{"compound": "amorphous InGaZnO₄", "system": "O atom (bonded to 2 Ga and 1 Zn at 1.83 to 2.12 Å), defect-free, melt-quenched sample 2", "method": "LAK on r2SCAN geometries", "remark": "such values missed their lab check; a learned potential made the glass", "quadrupole coupling C_Q of ¹⁷O [MHz]": 4.16}